hydroxylated monoclinic HfO2(-111), with 2.3 terminal OH and 2.3 bridging OH per nm², reaction O-H* + HfCl4 → O-HfCl3* + HCl at a full inhibitor layer of butanethiol (bound by BuSH + OH* → C4H9S* + H2O; 3.8 per nm²), less one molecule per cell,, 1.31 nm² cell, gas at 10 Pa; transition-state theory on r2SCAN+rVV10 (remark: not checked against measurements; from a constrained structure, not a true saddle; with estimated vibrations); log10 of the net rate per site in s⁻¹ at 150 °C, for this reaction in the absence of competing ones: 4.0; log10 of the net rate per site in s⁻¹ at 250 °C, for this reaction in the absence of competing ones: 4.1; log10 of the net rate per site in s⁻¹ at 350 °C, for this reaction in the absence of competing ones: 4.1